{"compound": "Sn₂TeSe₂S₄", "space_group": "C2, monoclinic", "method": "SCAN", "remark": "doubtful: it includes the strain energy of another functional's geometry", "formation enthalpy [eV atom⁻¹]": -0.28}
{"compound": "ordered ZnGa₀.₅Al₁.₅O₄", "space_group": "R3̄m, rhombohedral", "method": "LDA", "remark": "doubtful: it includes the strain energy of another functional's geometry", "formation enthalpy [eV atom⁻¹]": -2.73}
{"compound": "In2AlN2P", "space_group": "P3m1", "method": "optB88-vdW", "remark": "doubtful: it includes the strain energy of another functional's geometry", "formation enthalpy [eV atom⁻¹]": -0.31}
{"compound": "Hf₃ZrTi₂N₆", "space_group": "P4/mmm, tetragonal", "method": "PET-OMat-S (machine-learned potential)", "formation enthalpy [eV atom⁻¹]": -1.78}
{"compound": "SrRhSi₃", "space_group": "I4mm, tetragonal", "method": "r2SCAN", "formation enthalpy [eV atom⁻¹]": -0.62}
{"compound": "Sc₂Pt₄Cu₂B", "space_group": "I4/mmm, tetragonal", "method": "r2SCAN+SOC", "formation enthalpy [eV atom⁻¹]": -0.75}
{"compound": "RhPdZn2", "space_group": "P4/mmm", "method": "MS-B86bl", "formation enthalpy [eV atom⁻¹]": -0.51}
{"compound": "V₂AgGa", "space_group": "P4/mmm, tetragonal", "method": "r2SCAN", "formation enthalpy [eV atom⁻¹]": 0.06}
{"compound": "PtAu", "space_group": "P3̄m1, trigonal", "method": "PET-OMAD-S (machine-learned potential)", "formation enthalpy [eV atom⁻¹]": 0.05}
{"compound": "Na₃HgF₆", "space_group": "R3, rhombohedral", "method": "r2SCAN+SOC", "formation enthalpy [eV atom⁻¹]": -2.27}
{"compound": "Ta2O5", "space_group": "Cmmm", "system": "started as P2/m", "method": "BEEF-vdW", "formation enthalpy [eV atom⁻¹]": -2.87, "measured": "Ta2O5 (phase not stated): formation enthalpy = -486 kcal/mol (298 K)"}
{"compound": "LaY2Ga", "space_group": "Pmm2", "method": "PBEsol", "formation enthalpy [eV atom⁻¹]": -0.23}
{"compound": "ordered ZrTe₂Se₀.₅S₀.₅", "space_group": "Pm, monoclinic", "method": "HSE06+D3(BJ)", "formation enthalpy [eV atom⁻¹]": -1.04}
{"compound": "Mo₂GaC MAX phase", "method": "PET-OMat-S (machine-learned potential)", "formation enthalpy [eV atom⁻¹]": -0.16}
{"compound": "ordered Cd₀.₅Hg₀.₅Se₀.₅Te₀.₅", "space_group": "P3m1, trigonal", "method": "LDA", "remark": "doubtful: it includes the strain energy of another functional's geometry", "formation enthalpy [eV atom⁻¹]": -0.24}
{"compound": "Hf₂GaN", "space_group": "R3m, rhombohedral", "method": "HSE06", "formation enthalpy [eV atom⁻¹]": -1.15}